| formula | space group | case | theory | remark | result | observed |
|---|---|---|---|---|---|---|
| alpha-Al2O3 | R-3c | Y on Al's site next to Zn on Al's site, charge 0, spin 1/2, about C1 symmetry, nucleus: O with 3 Al at 1.87 to 1.98 Å, with the most spin | PBEsol on HSE06 geometries | - | ¹⁷O A_iso -26.7 MHz; axial component of the ¹⁷O hyperfine tensor, (A∥ − A_iso)/2 -78.2 MHz; quadrupolar coupling constant χ of oxygen-17 -7.11 MHz; spin-up minus spin-down electron count in the atom's Voronoi cell 0.491 electrons | - |
| the aqueous cleavage of the Si-N bond of Si(NH2)2(OH)-NHSiH3 (a cluster model of silicon nitride) by F⁻ | - | 6 further explicit waters, etchant at 1 mol/L, associative path | r2SCAN-D4/SMD//B3LYP-D4 | this method missed its lab check; ωB97M-V's Si-N barriers are far below those from measured etch rates | maximum Gibbs energy rise from the reactants or any minimum to a later transition state at 25 °C 43.3 kJ/mol; log10 of the Eyring rate constant per bond (s⁻¹) at 25 °C and 1 M etchant 5.2 | - |
| parallel-plate capacitor of wurtzite-type Al0.67Sc0.33N(0001) with both Au(001) plates grounded | - | 8 cation planes thick, ordered alloy with zigzag chains of the rarer cation, fcc Au strained to fit the film, abrupt single-domain model | TASK on r2SCAN+rVV10 geometries | not checked against measurements | out-of-plane internal field E_int in the film (positive if parallel to the polarization) -3.9 MV/cm | - |
| isolated Ru adatom at the B step of Ru(0001) (triangular microfacet) whose edge row has Ta in every third site | - | - | transition-state theory on r2SCAN+rVV10 with PBEsol's prefactor | this method missed its lab check on barriers; the program warned about an electronic state; the slab's magnetism may be an artefact; the added element's arrangement is assumed; the prefactor is assumed, and may be tenfold off | exchange rate per path for step descent at 25 °C 240 s⁻¹; exchange rate per path for step descent at 100 °C 26000 s⁻¹; exchange rate per path for step descent at 250 °C 5.7e+06 s⁻¹; exchange rate per path for step descent at 400 °C 1.1e+08 s⁻¹ | - |
| Si4O5N2/Si(001) interface | - | Si dangling bond (backed by three Si, a model of the Pb1 centre) with added S near the interface, 1.1 Å into the Si from interface 2 | HSE06 | one site in one model; the passivant also bonds to other atoms | total spin moment in charge state +1 0.00 μ_B; nearest-neighbor distance of the S atom, to Si, charge state +1 2.058 Å; IAO atomic charge of S for the defect in charge state +1 -0.19 e | - |
| Pt (501) surface | Fm-3m | unreconstructed, vicinal to (100) | LDA on rescaled PBEsol geometries | not checked against measurements | work function 5.9 eV | Pt (Fm-3m): work function = 5.36 eV (average over surfaces) |
| SiH3I(ads) → SiH2I(ads) + H(ads) on CoSi2(110) with mixed Co/Si termination | - | - | r2SCAN+rVV10//rev-vdW-DF2 | the same calculation in rev-vdW-DF2 missed its lab check; it probably has a faster way to split | forward barrier E_a,fwd, referenced to the adsorbed reactant 0.02 eV; apparent activation energy relative to the gas-phase reactant -1.70 eV | - |
| bare W(110) surface | - | surface W atom (bonded to 10 W, and to N of the adsorbate; 0.1 Å above the adsorbate-free surface's top heavy atom) beside intact adsorbed NF3, coverage 0.88 per nm² | r2SCAN ΔSCF on r2SCAN+rVV10 geometries | its lab check passed, but had no case like this; at best metastable, as a reacted form is lower | W 4f7/2 binding energy (referenced to the Fermi level, calibrated to one measured line) 31.18 eV; W 4f7/2 core-level shift with respect to the substrate line -0.21 eV; initial-state part of BE(W 4f7/2) − BE(substrate W 4f7/2) -0.06 eV; final-state contribution to the W 4f7/2 core-level shift relative to the substrate peak -0.15 eV | - |